First-principles data

B2CdO4 (space group No. 40)
functional: r²SCAN
formation energy from the elements: -2.23 eV per atom

Mo2SSi (space group No. 44), NSP calculation
functional: GGA-PBE
formation energy from the elements: -0.33 eV per atom

CrCs2MnS4 (space group No. 5)
functional: r²SCAN
formation energy from the elements: -1.21 eV per atom

P4S4 (space group Cmc21)
functional: r²SCAN+D4
formation energy from the elements: -0.14 eV per atom
measured: P4S4 (phase not stated): formation enthalpy -170.5 kJ/mol (298 K)

CmIrAl (space group No. 62)
functional: r²SCAN
formation energy from the elements: -0.92 eV per atom

Ge2Te3 (space group No. 22)
functional: r²SCAN+rVV10
formation energy from the elements: -0.03 eV per atom

H3Ti (space group No. 225)
functional: r²SCAN
formation energy from the elements: -0.18 eV per atom

Br5NbXe (space group No. 2)
functional: r²SCAN+rVV10
formation energy from the elements: -0.88 eV per atom

RhHg (space group Pm-3m)
functional: r²SCAN
formation energy from the elements: 0.14 eV per atom

Co2Lu6Sn (space group No. 71)
functional: r²SCAN
formation energy from the elements: -0.31 eV per atom

BaCa3B16O28 (space group Pm)
functional: r²SCAN
formation energy from the elements: -2.79 eV per atom

Br2Rb4Te (space group No. 139)
functional: r²SCAN
formation energy from the elements: -1.62 eV per atom

SrTiSi2O7 (space group Cmcm)
functional: r²SCAN
formation energy from the elements: -3.22 eV per atom

Ce5Ir13 (space group No. 166)
functional: GGA-PBE
formation energy from the elements: -0.65 eV per atom

LaRhAs (space group P63/mmc)
functional: r²SCAN
formation energy from the elements: -1.26 eV per atom

LaS3Sc (space group No. 62)
functional: r²SCANh
formation energy from the elements: -2.42 eV per atom